Calculated properties

With PBE+D3, we obtain for Ga4SeS3 in P3m1 (-0.8% biaxial strain in the (0001) plane) a hole effective mass (harmonic mean over directions) of 0.369 mₑ.

Calculations on InGa2P2As in P3m1 (at 6 GPa) with GGA-PBEsol yield a hole effective mass (harmonic mean over directions) of 0.174 mₑ.

Calculations on h-BN in P63/mmc (-1% isotropic strain within the (0001) plane) with optB88-vdW (remark: doubtful) yield a hole effective mass (harmonic mean over directions) of 1.110 mₑ.

Calculations on Pb2HfTiO6 in R3m with GGA-PBEsol yield a hole effective mass (harmonic mean over directions) of 0.612 mₑ and a total energy with respect to the P4/mmm structure of -30.44 meV per atom.

Calculations on CSiO4 in C2221 with r²SCAN yield a hole effective mass (harmonic mean over directions) of 1.947 mₑ, a polycrystalline shear modulus in the Voigt-Reuss-Hill approximation of 70.46 GPa, an aggregate Young's modulus Y (VRH) of 153.2 GPa and a highest Gamma-point phonon wavenumber of the calculated cell of 1223 cm⁻¹.

Calculations on Cs4MgAs2Cl12 in R-3m (+0.5% isotropic strain within the (10-10) plane) with PBE+D3(BJ) yield a hole effective mass (harmonic mean over directions) of 1.900 mₑ.

With rVV10, we obtain for KTaO3 in Pm-3m (-4.5% uniaxial strain along [111]) (remark: doubtful) a hole effective mass (harmonic mean over directions) of 1.513 mₑ.

Calculations on cubic perovskite PbSnO3 in Pm-3m with AM05 (remark: doubtful) yield a hole effective mass (harmonic mean over directions) of 1.414 mₑ.

Calculations on Li2Sr6SbAsO12 in R-3 (-1.6% isotropic strain within the (11-20) plane) with r²SCAN (remark: doubtful) yield a hole effective mass (harmonic mean over directions) of 2.010 mₑ.

With GGA-PBE, we obtain for Cs2CdSe2O6 in R-3m ((10-10) in-plane biaxial strain of +1.5%, no out-of-plane cell relaxation) (remark: doubtful) a hole effective mass (harmonic mean over directions) of 5.919 mₑ.

With rev-vdW-DF2, we obtain for W2Se3Te in P3m1 a hole effective mass (harmonic mean over directions) of 1.046 mₑ.

With GGA-PBEsol, we obtain for LaScTa2O8 in Cm (remark: doubtful) a hole effective mass (harmonic mean over directions) of 4.164 mₑ.

With r²SCAN+rVV10, we obtain for galena (PbS) a hole effective mass (harmonic mean over directions) of 0.138 mₑ and a highest Gamma-point phonon wavenumber of the calculated cell of 215.6 cm⁻¹. Measurements on it find a hole mass of 0.1 m_e.

With GLLB-SC, we obtain for WMo3S6Se2 in Pm (+0.5% axial strain in the [010] direction) a hole effective mass (harmonic mean over directions) of 0.806 mₑ.

With r²SCAN, we obtain for CsLiZnF4 in P4/mmm (at 6 GPa) a hole effective mass (harmonic mean over directions) of 1.439 mₑ.

Calculations on ScGaAl2N4 in Pm (-1.6% biaxial strain in the (001) plane) with GGA-PBE (remark: doubtful) yield a hole effective mass (harmonic mean over directions) of 1.388 mₑ.

Calculations on CsFeS2 in Immm (+1.5% uniaxial strain along [010], other dimensions held) with r²SCAN yield a hole effective mass (harmonic mean over directions) of 1.444 mₑ, a highest spin magnetic moment among all atomic sites of 3.275 Bohr magnetons, an E_strained − E_unstrained of 0.786 meV per atom and a stress along the uniaxial loading direction (positive for tension) of 0.541 GPa.

Calculations on HInO2 in Pmn21 (-1.5% axial strain in the [001] direction) with GGA-PBEsol (remark: doubtful) yield a hole effective mass (harmonic mean over directions) of 1.105 mₑ.

Calculations on YScAlN3 in C2/m (at 6 GPa) with GGA-PBE yield a hole effective mass (harmonic mean over directions) of 0.409 mₑ.

Calculations on Cs2NaBiF6 in Fm-3m with DFT-LDA yield a hole effective mass (harmonic mean over directions) of 5.200 mₑ, a polycrystalline shear modulus in the Voigt-Reuss-Hill approximation of 22.40 GPa, an aggregate Young's modulus Y (VRH) of 57.83 GPa, an elastic constant C11 of 86.77 GPa and an elastic constant C12 of 25.80 GPa.

With GGA-PBE, we obtain for Ta2NbVO10 in Pm (+1% isotropic strain within the (100) plane) a hole effective mass (harmonic mean over directions) of 2.892 mₑ, an E_strained − E_unstrained of 3.172 meV per atom and an average in-plane normal stress (+ tensile, − compressive) of 3.922 GPa.

With PW91, we obtain for PbZn3Se2Te2 in Cm a hole effective mass (harmonic mean over directions) of 0.576 mₑ.

With GGA-PBEsol, we obtain for Cd5S4Se in Cm (+1% isotropic strain within the (010) plane) a hole effective mass (harmonic mean over directions) of 0.248 mₑ, an E_strained − E_unstrained of 1.147 meV per atom and an average in-plane normal stress (+ tensile, − compressive) of 0.878 GPa.

Calculations on SnSiO4 in P21 with GGA-PBE (remark: doubtful) yield a hole effective mass (harmonic mean over directions) of 4.526 mₑ.

Calculations on CdGe2Cl6 in P-3m1 with DFT-LDA (remark: doubtful) yield a hole effective mass (harmonic mean over directions) of 2.212 mₑ.

With PBEsol+D3, we obtain for MgCd2Zn3O6 in C222 (-1% isotropic strain within the (010) plane) a hole effective mass (harmonic mean over directions) of 0.353 mₑ.

With rev-vdW-DF2, we obtain for In5Al2N7 in C2 (-1.6% isotropic strain within the (001) plane) a hole effective mass (harmonic mean over directions) of 0.229 mₑ.

Calculations on GaP (+1% isotropic strain within the (110) plane) with revPBE yield a hole effective mass (harmonic mean over directions) of 0.220 mₑ. In experiments on unstrained GaP (F-43m), the hole mass is 0.67 m_e (300 K).

Calculations on PbSnMoO6 in P312 with r²SCAN yield a hole effective mass (harmonic mean over directions) of 0.654 mₑ.

With GGA-PBEsol, we obtain for PbPN3 in Amm2 a hole effective mass (harmonic mean over directions) of 0.817 mₑ.

Calculations on PbV2O6 in Pnma (under +2.4% shear between [001] and [010]) with GGA-PBEsol yield a hole effective mass (harmonic mean over directions) of 1.674 mₑ, an E_strained − E_unstrained of 0.998 meV per atom and a shear stress of 1.062 GPa.

Calculations on ScGe2SbTe5 in P3m1 (+0.75% isotropic strain within the (0001) plane) with GLLB-SC yield a hole effective mass (harmonic mean over directions) of 0.136 mₑ.